First-principles data

[r2SCAN meta-GGA] ZrScSi (100) in P4/nmm, film thickness 4.0 Å: density of states within about 0.2 eV of the Fermi level = 1.692 states/eV per atom
[r2SCAN meta-GGA] Hf3TiBi2P2 in P3m1: density of states within about 0.2 eV of the Fermi level = 0.280 states/eV per atom
[DFT-LDA] Sn2Ta (0001) in P6_222, film thickness 12.3 Å: density of states within about 0.2 eV of the Fermi level = 0.905 states/eV per atom
[r2SCAN meta-GGA] CoZr2Ge in P2_1/m: density of states within about 0.2 eV of the Fermi level = 0.912 states/eV per atom
[DFT (PBEsol)] Al5Ni2La (010) in Immm, film thickness 10.5 Å: density of states within about 0.2 eV of the Fermi level = 0.428 states/eV per atom
[r2SCAN meta-GGA] BiU2N2 (101) in I4/mmm, film thickness 7.4 Å: density of states within about 0.2 eV of the Fermi level = 0.616 states/eV per atom, spin polarisation near the Fermi level = 82.26 %, largest spin moment on one atom = 1.508 μB
[r2SCAN+SOC] AuPd2Sc3Mg3 (10-10) in P-62m, film thickness 18.7 Å: density of states within about 0.2 eV of the Fermi level = 0.785 states/eV per atom
[optB88-vdW] Ti2NbAl3 in P-3m1: density of states within about 0.2 eV of the Fermi level = 0.645 states/eV per atom
[DFT (PBEsol)] RhCrAs (10-10) in P-62m, film thickness 22.1 Å (remark: not the ground state): density of states within about 0.2 eV of the Fermi level = 0.892 states/eV per atom, spin polarisation near the Fermi level = 34.62 %, largest spin moment on one atom = 3.319 μB
[r2SCAN+rVV10] Pd7V in I4/mmm: density of states within about 0.2 eV of the Fermi level = 0.851 states/eV per atom
[r2SCAN meta-GGA] SrN (010) in C2/m, film thickness 9.3 Å: density of states within about 0.2 eV of the Fermi level = 0.479 states/eV per atom
[DFT (PBEsol)] C14 Os2Ce (10-10) in P6_3/mmc, film thickness 13.8 Å: density of states within about 0.2 eV of the Fermi level = 1.844 states/eV per atom
[HSE06 hybrid DFT] Al4PtRu3 (11-20) in R-3m, film thickness 10.5 Å: density of states within about 0.2 eV of the Fermi level = 0.240 states/eV per atom
[HSE06 hybrid DFT] Ir2O2F3 (001) in C2/c, film thickness 13.6 Å: density of states within about 0.2 eV of the Fermi level = 0.218 states/eV per atom
[r2SCAN+SOC] Ta4GaGeC2 in P-6m2, (11-20) surface, 4.7 Å film (remark: doubtful): density of states within about 0.2 eV of the Fermi level = 0.335 states/eV per atom
[HISS] AlCr2 (10-10) in P-3m1, film thickness 7.0 Å: density of states within about 0.2 eV of the Fermi level = 0.584 states/eV per atom
[MS-PBEl] Zn2AgBa (11-20) in R-3m, film thickness 4.5 Å: density of states within about 0.2 eV of the Fermi level = 0.686 states/eV per atom
[HSE06 hybrid DFT] CoCrAs2 in Pmn21: density of states within about 0.2 eV of the Fermi level = 0.288 states/eV per atom, spin polarisation near the Fermi level = 44.22 %, largest spin moment on one atom = 2.792 μB
[optB88-vdW] W4Nb (110) in C2/m, film thickness 12.7 Å: density of states within about 0.2 eV of the Fermi level = 0.664 states/eV per atom
[rVV10+SOC] Zn3Ag2Au6 (100) in C2/m, film thickness 9.2 Å (remark: doubtful): density of states within about 0.2 eV of the Fermi level = 0.358 states/eV per atom
[DFT (PBEsol)] In4AuNi (101) in P4/mmm, film thickness 14.6 Å: density of states within about 0.2 eV of the Fermi level = 0.444 states/eV per atom
[HISS] Ga2Ir4SrGe4 (001) in I-42m, film thickness 8.9 Å: density of states within about 0.2 eV of the Fermi level = 0.326 states/eV per atom
[HSE12] Bi2AgPt (10-10) in P-3m1, film thickness 7.7 Å: density of states within about 0.2 eV of the Fermi level = 0.275 states/eV per atom
[vdW-DF3-opt1] SnIn2Au6 in C2/m: density of states within about 0.2 eV of the Fermi level = 0.306 states/eV per atom